Simulation summary

ωB97M-V//ωB97X-D3(BJ) predicts that the gas-phase DEA pathway of Mn(CO)4 with Mn(CO)3⁻ as the ionic fragment and CO as the neutral fragment (remark: not checked against measurements; the double hybrid and the other functionals disagree; a ground state's spin is unsure; spin-contaminated) has a thermodynamic threshold energy at 0 K of -0.06 eV.
r2SCAN-D4//ωB97X-D3(BJ) gives the gas-phase dissociative electron attachment e⁻ + GaMe2Ph → GaMe2 + Ph⁻ (remark: not checked against measurements) a thermodynamic threshold energy at 0 K of 2.61 eV.